Computed values

Within scalar-relativistic r2SCAN, the bromine–tin neutral-atom pair in isolation (lowest-lying state found, unrestricted orbitals) is found to have a ⟨S²⟩ at 0.7 Å of 3.76, a ⟨S²⟩ at 0.8 Å of 0.77, a ⟨S²⟩ at 0.9 Å of 0.76, a ⟨S²⟩ at 1 Å of 0.76, a ⟨S²⟩ at 1.1 Å of 0.76 and a ⟨S²⟩ at 1.2 Å of 0.76.
Within harmonic transition-state theory on rev-vdW-DF2, the surface reaction Al(CH3)2F_ads → Al(CH3)F_ads + CH3_ads over Ru(0001) (remark: this method missed its lab check on barriers; no saddle, as the path falls straight to the products; a reactant or product has no intact minimum) is found to have a log10 of the reverse rate coefficient in s⁻¹ per surface site at 300 °C, for unit coverages of the reacting species of 10.3.
Within r2SCAN+rVV10, wurtzite AlN with Mg on 12.5% of the cation sites and Ge on 12.5% of the cation sites (stress-free, one quasi-random Al36Mg6Ge6N48 cell, single domain) is found to have a clamped-ion piezoelectric constant e33 of -0.44 C/m2, an e33 (internal-strain contribution) of 1.85 C/m2 and a clamped-ion C33 of 455 GPa.
Within rev-vdW-DF2, Ta substituting for one Al atom at a depth of 2.8 Å in Al-terminated RuAl(100) (remark: this method missed its lab check on pure metals) is found to have an E_sub (Ta replacing Al, solid Ta and Al as references) of -0.25 eV and a seg. energy (ref. like site at depth 5.8 Å, negative favors this site) of 0.22 eV.
Within RPBE on rescaled r2SCAN geometries (VASP), N in an interstitial site at the coherent twin boundary with (111) twin plane in aluminum (Al) in Fm-3m, #225 (with respect to its lowest-energy site in the bulk) (remark: not checked against measurements) is found to have a site energy at 1.7 Å from the fault center with 4 Al neighbors of -0.005 eV.
zinc blende GaN with O on 6.25% of the anion sites and compensating vacancies on 2.08% of the cation sites (stress-free, Ga47N45O3 cell) was studied in r²SCAN (remark: not checked against measurements), where its lattice parameter a equals 4.497 angstrom.
Within transition-state theory on rev-vdW-DF2//r2SCAN+rVV10, the reaction Cl* + SiMe3(NMe2) → NMe2* + SiMe3Cl (SiMe3(NMe2) = (dimethylamino)trimethylsilane) on dimerized Si(100)-(2×1) surface saturated with one Cl atom per dimer atom (10 Pa gas pressure, 1.18 nm² cell) (remark: this method missed its lab check on sticking probabilities; a higher saddle may lie on the way) is found to have a log10 of the site-normalised net rate (s⁻¹) at 150 °C, parallel reactions not considered of -22.1, a log10 of the site-normalised net rate (s⁻¹) at 250 °C, parallel reactions not considered of -18.7, a log10 of the site-normalised net rate (s⁻¹) at 350 °C, parallel reactions not considered of -16.3 and a log10 of the site-normalised net rate (s⁻¹) at 450 °C, parallel reactions not considered of -14.6.
CH3NH2/ScSi(010) (Sc/Si-terminated, axis convention c < a < b) was studied in detailed balance with unit sticking on rev-vdW-DF2 (remark: this method missed its lab check on binding energies; the program warned about an electronic state), where its desorption rate constant at 200 °C, log10(k/s⁻¹) equals 4.4, its desorption rate constant at 300 °C, log10(k/s⁻¹) equals 6.4 and its desorption rate constant at 400 °C, log10(k/s⁻¹) equals 7.7.
AlMe3 adsorbed on β-Si3N4(0001) with 6.0 F and 6.0 NH per nm² (coverage 0.67 per nm², reacted: split into AlC2H6F (with F from the surface, unbound) and CH3 (on Si), 1 Al-C bond opened) was studied in HSE06-D3//r2SCAN+rVV10 (remark: not checked against measurements; counts from the monomer, though the vapour can be largely dimers; other products may be lower), where its reactive adsorption energy relative to the gas-phase molecule (negative = exothermic) equals -1.02 eV.
B at the Mo(110)/TaN(0001) coincidence interface with N-terminated WC-type TaN (solute coverage 1 atom per 1.05 nm², 15:14 coincidence cell, 0.4° rotation, TaN strained 1.4% and -0.7%) was studied in r²SCAN (remark: this method missed its lab check; an idealized interface, with no sites tried inside the TaN; the fracture surfaces are metastable), where its Rice-Wang ΔW_sep per solute, solute retained on the cleaved TaN surface (< 0 embrittling) equals -1.42 eV and its change in interfacial work of separation ΔW_sep per area, solute on the TaN side after fracture equals -0.22 J/m2.
Within PBEsol on r2SCAN+rVV10 geometries, a free-standing (011) slab of monoclinic (P21/c) ZrO2 with 8 cation layers (NH3 coverage of 3 per 38 Å² on each side) (remark: not checked against measurements) is found to have a γ_surf (mean of both faces, relative to the crystal and free NH3 at 0 K) of 0.25 J/m2, an energy with respect to the bulk monoclinic (P21/c) phase and isolated NH3 at 0 K of 73.4 meV per cation and a ΔE per adsorbed NH3 with respect to the clean film (negative when adsorption is favored) of -0.980 eV.
Within r2SCAN on r2SCAN+rVV10 geometries, an N atom (in C8H25N4Sn; bonded to 2 C and Sn; one of 2 alike) of reacted Sn(NMe2)4 (turned into C8H25N4Sn (with H from the slab, on O)) on a-SiO2 with OH coverage of 4.1 nm⁻² (adsorbate coverage of 0.69 per nm²) (remark: one small patch, and a learned potential made the glass; the surface is metastable, as it has a lower form; other products may be lower) is found to have an initial-state Bader charge of N (no core hole) of -1.26 e, a final-state Bader charge of N, including the core-hole charge of -1.18 e, a number of electrons gained by the adsorbate on core-hole formation from Bader analysis, which overestimates the charge transfer of 0.11 and a CLS_max − CLS_min for N 1s over like atoms (initial state) of 0.28 eV.